Computed values

| Formula | Symmetry | System | Theory | Refractive index at 589 nm with excitons | measured |
|---|---|---|---|---|---|
| Ca2B2SiO7 | #113 | +2% [100] uniaxial strain, lateral dimensions fixed | G0W0+BSE | 1.759 | - |
| 6H-silicon carbide | #186 | - | HSE06+BSE | 2.656 | refractive index = 2.67 (α, 6H) |